First-principles data

crystal  space group  system  method  remark  result
gaseous SeEtCl  -  name: chloro(ethyl)selenium  ωB97X-D3(BJ)  -  Se Hirshfeld charge 0.09 e; q_Hirshfeld(Et) 0.02 e; Cl Hirshfeld charge -0.11 e
SiH2CH2CHCH2* → CH2CHCH2* + SiH2* on Si-terminated NiSi2(111)  -  -  harmonic transition-state theory on r2SCAN+rVV10//rev-vdW-DF2  the same calculation in rev-vdW-DF2 missed its lab check on barriers; no saddle, as the path falls straight to the products  lg(k_fwd/s⁻¹) at 200 °C 2.8; lg(k_fwd/s⁻¹) at 300 °C 4.7; lg(k_fwd/s⁻¹) at 400 °C 6.1; base-10 logarithm of the per-site reverse rate constant in s⁻¹ at 300 °C and unit coverages 7.1
SiMe4 adsorbed on bare α-Al2O3(0001)  -  adsorbed without dissociation, 0.73/nm²  r2SCAN+rVV10  -  deformation energy of the substrate 0.17 eV; energy cost of distorting the adsorbate from its free geometry to its adsorbed geometry 0.11 eV; interaction energy of the deformed adsorbate and surface -1.08 eV; nonlocal dispersion contribution to the adsorption energy -0.31 eV
(001)-oriented SrRuO3/P4mm-BaTiO3/SrRuO3 heterostructure with RuO2-terminated electrodes under short-circuit boundary conditions  -  17 cation planes thick, ending in BaO, cubic perovskite SrRuO3 strained to fit the film, abrupt single-domain model, with Ca in place of all the outermost cations at its top interface  RPBE on r2SCAN+rVV10 geometries  not checked against measurements  up-polarity energy with respect to down polarity -0.06 J/m2
pseudomorphic Cu on the bare Ti-face of TiN(111)  -  3 atomic layers  r2SCAN+rVV10  the slab's magnetism may be an artefact  E_vac − E_F 4.48 eV; minimum first-layer–substrate Ti distance 2.66 angstrom; Bader atomic charge averaged over the first layer -0.54 e; abs(μ_spin) per atom (Hirshfeld, top layer) 0.00 μ_B; top-layer ε_d relative to E_F -2.12 eV
gas-phase reaction AlH2(MeCp) → AlH3 + cyclo[C(CH2)CHCHCHCH]  -  -  ωB97M(2)//PBE0-D3(BJ)  the same calculation in ωB97M-V missed its lab check  Δ_rH(298 K) 202.5 kJ/mol
Sn(NEtMe)4 adsorbed on α-cristobalite SiO2(101) with 4.9 single silanols per nm²  -  coverage 0.61 per nm², intact  r2SCAN+rVV10  -  shortest hydrogen bond donated by surface O-H groups, H···N distance 1.67 angstrom; largest-magnitude change in Sn-N bond length on adsorption (signed) 0.054 angstrom; largest-magnitude change in C-N bond length on adsorption (signed) 0.028 angstrom; largest-magnitude change in C-H bond length on adsorption (signed) -0.013 angstrom
TiSi2  Fddd  unsupported (010) film with a thickness of 1.24 nm, made, a < b < c, 18 atomic layers thick, both surfaces Si-terminated, cut 0.72 Å above the next Ti plane, T = 300 K, transport along [10-1]  r2SCAN  not checked against measurements  width-normalised ballistic conductance for a chemical potential shift of -0.2 eV 8.30 G₀/nm; width-normalised ballistic conductance for a chemical potential shift of -0.1 eV 7.66 G₀/nm; width-normalised ballistic conductance for a chemical potential shift of +0.1 eV 7.15 G₀/nm; width-normalised ballistic conductance for a chemical potential shift of +0.2 eV 6.48 G₀/nm
dissociation of gaseous Rh(CO)(PF3)⁻ into Rh(CO)⁻ and PF3  -  -  ωB97M-V//ωB97X-D3(BJ)  not checked against measurements; unsure, as CCSD(T) disagrees  D(0 K) 2.59 eV
amorphous 1:3:2 indium-gallium-zinc oxide  -  O atom (bonded to 1 Ga and 2 Zn; 3.24 Å from the defect) at interstitial H (charge -1; as a hydroxyl; nearest metals Ga at 2.4 Å, In at 2.7 Å, In at 2.8 Å, Ga at 3.1 Å and Zn at 3.4 Å)  r2SCAN  such values missed their lab check; a learned potential made the glass; metals trap two of the electrons, and in HSE06 such forms are almost never as stable as charge +1  ¹⁷O quadrupole coupling C_Q (eQV_zz/h) 4.81 MHz; η (EFG) 0.64
Si(100)-(2×1), with one Br on each dimer atom  -  etch step (*Si)2(*SiBr)SiBr + HBr(g) → (*Si)(*SiBr)SiBr2 + *SiH (HBr breaking the Si-Si back bond), 1.18 nm² cell  r2SCAN+rVV10  this method missed its lab check on barriers; a higher saddle may lie on the way; other bonds change too  activation energy E_a, referenced to the adsorbed state 2.17 eV; transition-state energy relative to the separated reactants 1.96 eV; maximum energy climb along the reaction path, from any state to a later one 2.17 eV
Ru  P63/mmc  non-close-packed step running along [1-100] on the (0001) surface, average of the two alternating single-layer steps on the unreconstructed stepped (1 1 -2 14) surface with 9.4 Å wide terraces  LDA on rescaled PBEsol geometries  the same calculation in r2SCAN+rVV10 missed its lab check  step formation energy E_step per unit cell along the step 1267 meV; step energy per unit length 273.4 meV/Å
pristine Cu(111)  -  reaction [C8H17S]* + Ru(tmm)(CO)3 → [C8H17S]Ru(tmm)(CO)2* + CO (Ru(tmm)(CO)3 = tricarbonyl(trimethylenemethane)ruthenium) at a full inhibitor layer of 1-octanethiol (bound by OctSH → C8H17S* + ½ H2; 6.1 per nm²), 1.48 nm² slab cell, gas phase at 10 Pa  transition-state theory on optB88-vdW//r2SCAN+rVV10  not checked against measurements; from a constrained structure, not a true saddle; the final products' energy is unknown; with estimated vibrations  log10 of the site-normalised net rate (s⁻¹) at 150 °C, parallel reactions not considered -107.7; log10 of the site-normalised net rate (s⁻¹) at 250 °C, parallel reactions not considered -87.3; log10 of the site-normalised net rate (s⁻¹) at 350 °C, parallel reactions not considered -73.3
cubic Y2O3  Ia-3  O_i–H_i pair, minimum-energy configuration at every charge state  DD-r2SCAN  not checked against measurements  relaxation volume for q = -1, E_F at the VBM 9.2 Å3; relaxation volume in charge state -1 with the Fermi level at the conduction band minimum 4.6 Å3; (dE_f/dε_∥)_min over orientations, (001) biaxial strain, tension positive, q = -1, E_F = E_VBM -145 meV/%; maximum dE_f/dε over defect orientations for biaxial tensile strain in the (001) plane, q = -1, E_F at the VBM -51 meV/%; strain derivative of the defect formation energy for uniaxial stress along [110] (tensile strain positive), charge state -1, E_F at the VBM, minimum over defect orientations -108 meV/%; maximum strain derivative of the defect formation energy over orientations, uniaxial tension along [110], charge state -1, Fermi level at the VBM -9 meV/%
beta-Si3N4  P63/m  vacancy of Si next to interstitial O, in its lowest form at each charge  r2SCAN  not checked against measurements  relaxation volume for q = -3, E_F at the VBM 7.9 Å3; relaxation volume in charge state -3 with the Fermi level at the conduction band minimum 0.9 Å3
amorphous InGaZnO4  -  Zn atom (neighbours O at 1.95, 1.98 and 2.02 Å; nearest metal Ga at 2.79 Å; 3.61 Å from the defect) at an O vacancy (charge +1; the missing O was bonded to 2 Ga and 1 Zn; nearest metals Ga at 2.3 Å, Zn at 2.7 Å, Ga at 3.2 Å, Ga at 3.3 Å and Zn at 3.5 Å)  LAK on r2SCAN geometries  not checked against measurements; a learned potential made the glass; the isotropic part lacks core polarization; this form is never the stable one in HSE06  isotropic part of the ⁶⁷Zn hyperfine interaction 193 MHz; ⁶⁷Zn HFC tensor principal value of least magnitude 182 MHz; ⁶⁷Zn hyperfine tensor eigenvalue of second-largest magnitude 186 MHz; largest-magnitude principal component of the zinc-67 hyperfine interaction 212 MHz
O interstitial at the asymmetric Σ75 (3 -4 0)/(2 -11 10) grain boundary in fcc Rh (misorientation 52.2°)  -  number 3 of 164 candidate sites, most stable first, ranked by a machine-learned force field, solute areal density 0.92 nm⁻²  r2SCAN + Landauer transport  this method missed its lab check on pure metals' clean boundaries  solute contribution to the specific grain boundary resistance 0.002 fΩ m²; resistance-area product 0.416 fΩ m²; 1 − T̄ for electrons incident from the (3 -4 0) grain (T̄ = mean transmission probability) 49.5 %; 1 − T̄ for electrons incident from the (2 -11 10) grain (T̄ = mean transmission probability) 48.9 %; area-normalized Landauer conductance 1.183 ×10¹⁵ S/m²
clean Si(001)-2×1, calculated in a cell of four dimers  -  neutral Ga atom on Si's site, 1.18 nm² cell  r2SCAN+rVV10  this method missed its lab check; may include the trapping of the dopant's carrier  ΔE(9→6), negative when favorable -0.02 eV
gas-phase reaction Sn(acac)2 + H2O → Sn(OH)(acac) + Hacac  -  acac: acetylacetonato  ωB97M(2)//PBE0-D3(BJ)  not checked against measurements  ΔH_rxn at 298 K 42.5 kJ/mol
non-crystalline TiO2 with 4.1 surface OH groups per square nanometer  -  reaction O-H* + HfCp2Me2 → O-Hf(C5H5)2Me* + CH4 (HfCp2Me2 = bis(cyclopentadienyl)dimethylhafnium), 1.46 nm² slab cell, gas phase at 10 Pa  transition-state theory on rev-vdW-DF2//r2SCAN+rVV10  not checked against measurements; one patch of a glass that a learned potential made  k_B T² d ln k_des/dT for the gaseous product at 250 °C 0.12 eV; decadic logarithm of the rate constant for release of the gaseous product from the surface in s⁻¹ at 250 °C 11.8
clean MgO(100)  -  surface Mg atom (bonded to 5 O; level with the surface's top heavy atom; one of 16 alike)  HSE06 ΔSCF on r2SCAN+rVV10 geometries  -  XPS chemical shift of Mg 2p3/2 from the substrate component 0.77 eV
Ru(CH3C(O)CC(CH3)O)(acac)(CO)2 adsorbed on Al-terminated RuAl(100)  -  acac: acetylacetonate  RPBE//rev-vdW-DF2  the same calculation in rev-vdW-DF2 missed its lab check; a bond is so stretched that an adsorbate may be little more than its pieces  formation energy ΔE_f with respect to solid ruthenium and gaseous CH4, H2O and H2 13.88 eV
GaMe3 adsorbed on Ge(100)-(2×1), with one Cl on each dimer atom  -  adsorbed without dissociation, 0.78/nm²  ωB97M-V//r2SCAN+rVV10  not checked against measurements; at best metastable, as a reacted form is lower in r2SCAN+rVV10  energy of adsorption, negative when adsorption is favorable -0.39 eV
rutile SnO2  -  H_i–V_O pair, charge +1, C2v symmetry, local vibrational mode: the 3rd highest of 3  HSE06 at r2SCAN's lattice  the H fills the vacancy; may lie within the host's longitudinal optical band  harmonic vibrational wavenumber 785 1/cm
C15 CaPd2  -  relaxed using the r2SCAN functional  HSE06  -  G/A (ballistic) across (001) 0.321 ×10¹⁵ S/m²; G/A (ballistic) across (110) 0.323 ×10¹⁵ S/m²; G/A (ballistic) across (111) 0.326 ×10¹⁵ S/m²
gas-phase dissociative ionization e⁻ + SiMe4 → SiMe3 + CH3⁺ + 2 e⁻  -  -  CCSD(T)//ωB97X-D3(BJ)  not checked against measurements  thermochemical reaction threshold ΔE(0 K) 13.74 eV
non-crystalline HfO2 with 6.7 surface OH groups per square nanometer  -  tetrakis(tert-butoxo)hafnium adsorbed on a full inhibitor layer of acetic acid (bound by AcOH + OH* → C2H3O2* + H2O; 6.7 per nm²), 1.19 nm² supercell  r2SCAN+rVV10  not checked against measurements; crowded by its periodic images; one patch of a glass that a learned potential made  energy of molecular adsorption, with negative values meaning bound -1.30 eV
gaseous InHBr  -  name: bromohydridoindium  ωB97M-V//ωB97X-D3(BJ)  -  ΔE for cation relaxation from the neutral equilibrium structure -1.08 eV; ΔE_relax (anion, neutral geometry → anion geometry) -0.49 eV
breaking of the Ga-O bond in a cluster model of Ga2O3, Ga(OH)F(H2O)-OGa(OH)2(H2O), on reaction with H3PO4 in the aqueous phase  -  1 M etchant, 3 more waters treated explicitly, bond from the metal to the incoming group forms first  LC-ωPBE-D3(BJ)/SMD//B3LYP-D4  this method missed its lab check; the metal has fewer neighbors than in many solids, so may react far more easily than its film; the metal may hold too few waters; ωB97M-V's barriers on metals are below measured ones; forms with a further bridge, which can be much lower, were left out  Gibbs energy of activation at 25 °C taken as the largest increase from the reactants or any preceding minimum 46.4 kJ/mol; base-10 logarithm of the per-bond Eyring rate in s⁻¹ at 25 °C and an etchant concentration of 1 mol L⁻¹ 4.7
BCl3 adsorbed on TiN(111), with a full layer of O in the places of the next N, and H on one O in three  -  coverage 1.08 per nm², intact  vdW-DF2  an idealized termination  closest bonding distance of adsorbate B to surface O 1.50 angstrom
AuSn2  Pbca  r2SCAN structure, axes a < b < c  r2SCAN  -  ρλ along the a axis at constant λ 22.9 ×10⁻¹⁶ Ω m²; ρ₀λ product along b (constant mean free path approximation) 24.1 ×10⁻¹⁶ Ω m²; product of bulk resistivity and electron mean free path for current along c, with constant mean free path 34.8 ×10⁻¹⁶ Ω m²; resistivity-mean free path product ρλ in the constant-λ approximation (from the orientationally averaged conductivity) 26.3 ×10⁻¹⁶ Ω m²
gas-phase dissociative ionization e⁻ + Cu(acac)(PH3) → Cu(acac)⁺ + PH3 + 2 e⁻  -  acac: acetylacetonato  B2GP-PLYP-D3(BJ)//ωB97X-D3(BJ)  not checked against measurements; the double hybrid and the other functionals disagree  thermochemical reaction threshold ΔE(0 K) 9.91 eV